Simulation summary

With PBE, we obtain for Al4 As1 P3 in R3m, #160 (+6.75% shear, axes [1-100] and [0001]) a mean NN distance of 2.385 Å, a minimum first-shell coordination distance d$_{min}$ of Al of 2.379 Å and a maximum distance from Al to its first-shell neighbors of 2.477 Å.
Calculations on Ge1 Nb1 Si2 Ti2 in P2/m, #10 (+4.5% biaxial strain parallel to (001), zero out-of-plane strain) with r²SCAN yield a mean NN distance of 2.658 Å, a minimum first-shell coordination distance d$_{min}$ of Si of 2.634 Å and a maximum distance from Si to its first-shell neighbors of 3.214 Å.